Simulation summary

With BEEF-vdW, we obtain for Co2Sc5 (110) (space group C2/c, #15) (film thickness 10.8 Å) a work function of 3.3 eV.

With BLYP, we obtain for the (010) surface of Ti3AuAl2 (space group Cmmm) (11.7 Å film) a work function of 3.7 eV.

With r2SCAN+SOC, we obtain for LuSn2Zn (100) (space group P4/nmm, #129) (film thickness 6.4 Å) a work function of 4.3 eV.

Calculations on AgHfZn (10-10) (space group P-62m, #189) (film thickness 20.1 Å) with hybrid DFT (HSE06) yield a work function of 4.1 eV.

With r2SCAN+SOC, we obtain for AsCaIn (110) (space group P4/nmm, #129) (film thickness 11.7 Å) a work function of 4.3 eV.

Calculations on GeNiZr (001) (space group Pnma, #62) (film thickness 3.6 Å) with DFT-PBEsol yield a work function of 3.6 eV.

With hybrid DFT (HSE06), we obtain for Au3Cu (11-20) (space group R-3m, #166) (film thickness 7.1 Å) a work function of 4.8 eV.

With HISS, we obtain for the (110) surface of LaTa2Fe3 (space group P4/mmm) (4.3 Å film) a work function of 3.4 eV.

Calculations on Ga2HfPt4Y (11-20) (space group P-6m2, #187) (film thickness 10.7 Å) with HISS yield a work function of 4.3 eV.

Calculations on Cr2RuV3 (110) (space group P4/mmm, #123) (film thickness 8.2 Å) with hybrid DFT (HSE06) yield a work function of 4.8 eV.

With hybrid DFT (HSE06), we obtain for a (010)-oriented film of Mo3V (roughly 9 Å in thickness, a {110} face of the cubic parent, outermost vanadium substituted with niobium) a work function of 4.7 eV.

Calculations on Al3Co2Ti (110) (space group P4/mmm, #123) (film thickness 7.9 Å) with DFT-PBEsol yield a work function of 4.6 eV.